DFT results

We ran r²SCAN+rVV10 on the reaction N (adatom) + Ge (top layer) → N (top layer) + Ge (adatom) (incorporation of an adatom) on clean Si(001)-2×1, with its top layer of Ge (periodic cell with a 2.36 nm² cross section) and found that its Hirshfeld charge of the N atom (as an adatom) is -0.33 e and its Hirshfeld charge of the N atom (in the top layer) is -0.33 e.